When MgIr2Ga in P4/mmm, no. 123 (under biaxial strain of -1.5% in the (100) plane) is calculated with PET-OMAD-S (machine-learned potential), the energy relative to the unstrained structure is 7.555 meV per atom and the average of the two in-plane principal stresses (tension taken as positive) is -5.970 GPa.
We ran r²SCAN on AgBiSe in Pnma (remark: without LO-TO splitting) and found that its highest-frequency Γ mode without LO–TO splitting is 194 cm⁻¹.